BiCl$_{6}$Cs$_{2}$Cu in P4/mmm, no. 123 was studied in HSEsol, where its calculated energy gap equals 0.82 eV.
Bi$_{2}$CTi$_{4}$ in Pmma, no. 51 was studied in HSE06 hybrid DFT, where its calculated energy gap equals 0.00 eV.
Within r²SCAN+rVV10, Cl$_{2}$O$_{2}$Te$_{3}$Th$_{3}$ in P2$_{1}$/m, no. 11 is found to have a calculated energy gap of 0.90 eV.
Within HSE06 hybrid DFT, Ba2GaTaO6 in Fm-3m is found to have a calculated energy gap of 5.53 eV.
Within r2SCAN meta-GGA, Cu2ZnTiSe4 in I-42m is found to have a calculated energy gap of 0.59 eV.
Within r2SCAN meta-GGA, Ag$_{2}$Br$_{6}$Os in R$\bar{3}$, no. 148 is found to have a calculated energy gap of 0.30 eV.
Within HSE06 hybrid DFT, tetragonal AgInSe$_{2}$ is found to have a calculated energy gap of 0.93 eV. Experimentally, it has a band gap of 1.24 eV (chalcopyrite).
Within DFT (PBE), GdPa$_{2}$Sb$_{3}$ in P6$_{3}$/mmc, no. 194 is found to have a calculated energy gap of 0.00 eV.
Within HSE06 hybrid DFT, Li2CaMgBi2 in P-4m2 is found to have a calculated energy gap of 1.29 eV.
Within r2SCAN meta-GGA, Cs$_{2}$Mg$_{3}$O$_{10}$Sn$_{3}$ in C2/m, no. 12 is found to have a calculated energy gap of 2.98 eV.
BBeGaS$_{4}$ in I$\bar{4}$, no. 82 was studied in r2SCAN meta-GGA, where its calculated energy gap equals 3.20 eV.
HgLiO$_{4}$V in Imma, no. 74 was studied in r2SCAN meta-GGA, where its calculated energy gap equals 2.26 eV.
Within HSE06 hybrid DFT, FeO$_{4}$P-II is found to have a calculated energy gap of 3.45 eV.
Within r²SCAN+D4, F$_{3}$OV in Cmcm, no. 63 is found to have a calculated energy gap of 1.12 eV.
GeNaRh in I$\bar{4}$2m, no. 121 was studied in r2SCAN meta-GGA, where its calculated energy gap equals 0.00 eV.
Within HSE06 hybrid DFT, Na$_{3}$O$_{4}$Sb in P2/c, no. 13 is found to have a calculated energy gap of 4.20 eV.